Calculated properties

Task: estimate the r2SCAN on r2SCAN+rVV10 geometries result for Gd_Ga at the 180° (21-30) domain wall in wurtzite GaN (an IDB* with a kink every 2½ cells, whose step moves those kinks, charge 0, one defect per 87 Å² of wall) (remark: not checked against measurements).
Answer: defect–domain-wall binding energy (positive = attractive) 0.126 eV and abs(E<sub>domain</sub> 1 − E<sub>domain</sub> 2) of the defect 0.000 eV

Task: estimate the HSE06 on r2SCAN+rVV10 geometries result for the Fe-for-Ti substitution complexed with V_O at a tetragonal BaTiO<sub>3</sub> 180° DW (wall plane (100)) (with a and b clamped to SrTiO3, charge +1, defect at (0.5, 0.5, 0.5) and (0.5, 0, 0.5) of the non-polar parent's cell, one defect per 65 Å² of wall) (remark: not checked against measurements; uncorrected for its images' field, which can attract the wall).
Answer: defect–domain-wall binding energy (positive = attractive) 0.009 eV and abs(E<sub>domain</sub> 1 − E<sub>domain</sub> 2) of the defect 0.000 eV

Task: estimate the LDA on r2SCAN+rVV10 geometries result for cerium substituted on the zirconium site at the 180° domain wall on (010) in ferroelectric Pca2_1 ZrO<sub>2</sub> (with the tetragonal pattern reversed and the polar layers in register, which is locally Pbca, charge 0, defect at (0, 0, 0) of the non-polar parent's cell, one defect per 54 Å² of wall) (remark: not checked against measurements).
Answer: defect–domain-wall binding energy (positive = attractive) 0.012 eV and abs(E<sub>domain</sub> 1 − E<sub>domain</sub> 2) of the defect 0.000 eV

Q: What does r2SCAN on r2SCAN+rVV10 geometries give for a head-to-tail 90° (101) domain wall in tetragonal PbTiO<sub>3</sub> containing a substitutional Ga_Ti defect (charge -1, defect at (0.5, 0.5, 0.5) of the non-polar parent's cell, one defect per 89 Å² of wall) (remark: not checked against measurements; the periodic cell distorts the wall's potential step; uncorrected for its images' field, which can attract the wall)?
A: The defect–domain-wall binding energy (positive = attractive) is 0.085 eV and the abs(E<sub>domain</sub> 1 − E<sub>domain</sub> 2) of the defect is 0.001 eV.

Q: What does PBEsol on r2SCAN+rVV10 geometries give for F substituting for O at the 180° domain wall on (100) in tetragonal BaTiO<sub>3</sub> (with a and b clamped to SrTiO3, charge +1, defect at (0.5, 0.5, 0) of the non-polar parent's cell, one defect per 65 Å² of wall) (remark: not checked against measurements; the defect partly reverses its neighbours; uncorrected for its images' field, which can attract the wall)?
A: The defect–domain-wall binding energy (positive = attractive) is 0.032 eV and the abs(E<sub>domain</sub> 1 − E<sub>domain</sub> 2) of the defect is 0.000 eV.

Q: What does PBEsol on r2SCAN+rVV10 geometries give for Gd in place of Hf at the head-to-tail 90° domain wall on (011) in polar orthorhombic (Pca21) Hf0.5Zr0.5O2 (a twin that exchanges b and c, by the operation (a,c,b), cations ordered in planes that alternate along a, charge -1, defect at (0, 0, 0) of the non-polar parent's cell, one defect per 75 Å² of wall) (remark: not checked against measurements; the periodic cell distorts the wall's potential step; the wall slides freely from some places; a deeper place may be missing; uncorrected for its images' field, which can attract the wall)?
A: The defect–domain-wall binding energy (positive = attractive) is 0.066 eV.

Q: What does HSE06 on r2SCAN+rVV10 geometries give for a vacancy of O at the 180° domain wall on (010) in polar orthorhombic (Pca21) HfO2 (with the tetragonal pattern kept and the polar layers in register, at -2% biaxial strain across the polar axis, charge +2, defect at (0.25, 0.75, 0.25) of the non-polar parent's cell, 3-fold O site, one defect per 52 Å² of wall) (remark: not checked against measurements; the two domains differ here, though by symmetry they shouldn't; the periodic cell distorts the wall's potential step; the wall slides freely from some places; the wall is held partway through a step, so it depends on the defects' spacing; uncorrected for its images' field, which can attract the wall)?
A: The defect–domain-wall binding energy (positive = attractive) is 0.716 eV.

Task: estimate the HSE06 on r2SCAN+rVV10 geometries result for Na_Zn at the 180° (21-30) domain wall in wurtzite ZnO (an IDB* with a kink every 2½ cells, whose step moves those kinks, charge -1, one defect per 89 Å² of wall) (remark: not checked against measurements; uncorrected for its images' field, which can attract the wall).
Answer: defect–domain-wall binding energy (positive = attractive) 0.071 eV and abs(E<sub>domain</sub> 1 − E<sub>domain</sub> 2) of the defect 0.001 eV

Task: estimate the LDA on r2SCAN+rVV10 geometries result for an O–H⁺ bonded proton at the (110)-plane 180° domain wall in Pca2₁ orthorhombic Hf<sub>0.5</sub>Zr<sub>0.5</sub>O<sub>2</sub> (with the tetragonal pattern reversed and the polar layers in register, cations ordered in planes that alternate along c, charge +1, defect at (0.25, 0.75, 0.25) of the non-polar parent's cell, 3-fold O site, one defect per 74 Å² of wall) (remark: not checked against measurements; uncorrected for its images' field, which can attract the wall).
Answer: defect–domain-wall binding energy (positive = attractive) 0.153 eV and abs(E<sub>domain</sub> 1 − E<sub>domain</sub> 2) of the defect 0.000 eV